Computed values

beta-Li3TaO4 (space group C2/c)
functional: r2SCAN shifted to the HSE06 gap
n(589 nm) at 58° from the a axis: 1.92
refractive index for 589 nm light polarised parallel to the b-axis: 1.94
589 nm refractive index for polarization 31° off the c-axis: 1.95

low-temperature lawsonite CaAl2Si2O7(OH)2·H2O (space group #33)
functional: r2SCAN
energy above the hull (EAH): 0.0 meV atom⁻¹
cohesive energy: 5.53 eV/atom
density ρ: 3.11 g/cm^3
experiment: CaAl2Si2O7(OH)2(H2O) (lawsonite, Cmcm): density = 3.1 g/cm³ (printed as specific gravity)

FeCo3 (space group #51)
functional: r2SCAN
net magnetization: 2.15 μ_B/atom

Ti3PdPtIn3 (space group #174)
functional: r2SCAN
Ti 3d partial density of states at the Fermi level per eV per Ti atom: 0.65
Pd 4d partial density of states at the Fermi level per eV per Pd atom: 0.21
Pt 5d partial density of states at the Fermi level per eV per Pt atom: 0.24
In 5s partial density of states at the Fermi level per eV per In atom: 0.029
In 5p partial density of states at the Fermi level per eV per In atom: 0.11

YCuGeSe3 (space group Cmcm)
functional: r2SCAN
mean atoms-in-molecules (AIM) basin volume for Y: 14.8 Å3
mean atoms-in-molecules (AIM) basin volume for Cu: 13.2 Å3
mean atoms-in-molecules (AIM) basin volume for Ge: 21.2 Å3
mean atoms-in-molecules (AIM) basin volume for Se: 30.6 Å3

Cs3HoSc2Te6 (space group C2/m)
functional: r2SCAN+rVV10
density-of-states mass of conduction electrons: 1.5 m0
300 K effective density of conduction-band states NC: 4.4e+19 cm⁻³
ΔE to next CB: 0.17 eV
effective hole mass: 0.48 m0
valence-band density-of-states effective mass: 0.99 m0
NV (300 K): 2.5e+19 cm⁻³

VCrP4 (space group #8)
functional: r2SCAN
remark: metallic, and in good metals electrons carry most of the heat
bulk modulus divided by modulus of rigidity: 1.20
longitudinal acoustic velocity: 8.42 km s⁻¹
sound velocity vT (shear mode): 5.29 km s⁻¹
mean acoustic wave velocity: 5.82 km s⁻¹
θD: 735 K
amorphous limit of the lattice thermal conductivity: 1.9 W/(m·K)

NaCe3Se4 (space group #221)
functional: r2SCAN+rVV10
electric field gradient Vzz at Na: 0.00 ×10²¹ V/m²

CaAgCu2F8 (space group #82)
functional: r2SCAN
Ag magnetic moment: 0.54 μB

Nd2Re3B6 (space group #15)
functional: r2SCAN
shear modulus: 129 GPa
Young modulus: 324 GPa
Poisson's ratio: 0.26
density ρ: 11.1 g/cm^3
bulk modulus B: 225 GPa
A^U: 0.12

Cu3Ag (space group #123)
functional: r2SCAN
first-neighbor distance r(Cu–Cu): 2.48 Å
closest Cu–Ag contact distance: 2.72 Å

BaIrSb2 (space group #166)
functional: r2SCAN+rVV10
absorption cross section per unit volume of a small sphere in water from 400 to 700 nm: 12 μm²/μm³
absorption cross section per unit volume of a small sphere in water from 700 to 1350 nm: 9.0 μm²/μm³

Rb2NaNpCl6 (space group #14)
functional: r2SCAN+U
net magnetization: 0.15 T

La2Rh2Sn (space group #127)
functional: r2SCAN
volume: 23.3 Å³ per atom

MgAg5In2 (space group #139)
functional: r2SCAN
volume: 18.6 Å³ per atom

MgTi2CoIr2Al2 (space group #115)
functional: r2SCAN
Ti 3d PDOS per atom integrated over occupied states: 3.0
DOS-weighted average of E − EF over occupied Ti 3d states: -2.26 eV
Co 3d PDOS per atom integrated over occupied states: 7.8
DOS-weighted average of E − EF over occupied Co 3d states: -2.25 eV
Ir 5d PDOS per atom integrated over occupied states: 8.1
DOS-weighted average of E − EF over occupied Ir 5d states: -3.34 eV

BiInSbO6 (space group #102)
functional: r2SCAN
interband contribution to ε2 at 0.5 eV: 7.3
interband contribution to ε2 at 0.75 eV: 2.1
interband contribution to ε2 at 1 eV: 0.29
interband contribution to ε2 at 1.25 eV: 0.02
interband contribution to ε2 at 1.5 eV: 0.01
interband contribution to ε2 at 2 eV: 0.82

VNiB3 (space group Cmcm)
functional: r2SCAN
C11: 470 GPa
C12: 155 GPa
C13: 148 GPa
C22: 625 GPa
C23: 142 GPa
C33: 617 GPa

Ca3In2Br8 (space group #12)
functional: r2SCAN+rVV10 shifted to the HSE06 gap
refractive index for 589 nm light polarised parallel to the b-axis: 1.93
589 nm refractive index for polarization 3° off the c-axis: 1.93
refractive index (589 nm, nearly ⊥ bc plane): 1.97

Ca2Bi2O2S3 (space group #12)
functional: r2SCAN
electric field gradient Vzz at Ca: 3.08 ×10²¹ V/m²
EFG asymmetry parameter η at the Ca site: 0.09
unsigned quadrupole coupling constant (QCC) of Ca: 3.04 MHz
frequency of the uppermost Ca NQR line: 0.650 MHz
electric field gradient Vzz at Bi: -25.5 ×10²¹ V/m²
EFG asymmetry parameter η at the Bi site: 0.18

RbLaCdSe3 (space group Cmcm)
functional: r2SCAN+rVV10
enthalpy of formation: -1.62 eV/atom

Cs5AgAs2 (space group #166)
functional: r2SCAN+rVV10
volume: 39.1 Å³ per atom

CsMg4BiSb2 (space group #123)
functional: r2SCAN + SOC
valence-band spin splitting: 0.00 meV
spin-splitting parameter α of the valence band: 0.00 eV Å
spin splitting of the conduction band: 0.00 meV
spin-splitting parameter α of the conduction band: 0.00 eV Å

BaZn2SnSi (space group #107)
functional: r2SCAN
N(EF) including spin-orbit coupling: 0.18 per eV per atom